Simulation summary

Formula  Symmetry  Theory  Remark  Formation energy [eV/atom]
Na₂HgSnSe₂S₂  C2  DFT (PBEsol)  -  -0.64
Sc2CO  R-3m  r2SCAN+rVV10  -  -2.08
RhAl₂  Cmcm  DFT-LDA  -  -0.76
Mn3FeRh2  P4/mmm  OFR2  -  -0.11
Li₂CaCd₂Te₄  C2/m  PBEsol+D3  doubtful: it includes the strain energy of another functional's geometry  -0.75
HfSiGe₂O₈  Cmmm  r2SCAN meta-GGA  -  -2.54
Pd2CuAl3  P-3m1  DFT (PBEsol)  -  -0.69
Ge7C  Cm  rVV10  doubtful: it includes the strain energy of another functional's geometry  0.37
ordered Cs₀.₄Li₀.₆H  C2/m  DFT (PBEsol)  -  -0.29
HfTi2Au  P4/mmm  PET-OMat-S (machine-learned potential)  -  -0.24
LaTaN2Te  P4mm  DFT (PBEsol)  -  -1.27
NiCu₂Al  F4̄3m  r2SCAN+rVV10  -  -0.27
YScZnAg  P4mm  r2SCAN meta-GGA  -  -0.36
SrMgIn₂  Fm3̄m  TPSS  -  -0.29
BSeF  Amm2  rVV10  -  -1.24
Mo₂VSi₃  Amm2  MS1  -  -0.16
Y2NiGe  Amm2  DFT (PBEsol)  -  -0.70
Ti₂WAl₃  R3̄m  r2SCAN+SOC  -  -0.28
TiCu₂Al₃  Pm  HSE06 hybrid DFT  -  -0.24
CaZnAl  Imma  r2SCAN+SOC  -  -0.33
HfTiZn  P4/nmm  vdW-DF3-opt2  -  -0.17
Zn2Sn2Bi3As  C2  LAK  doubtful: it includes the strain energy of another functional's geometry  -0.02
VPd₃Au₂  Cmmm  optB86b-vdW  not the ground state; doubtful: it includes the strain energy of another functional's geometry  -0.17
BaWN₃  C2/m  DFT (PBEsol)  -  -0.73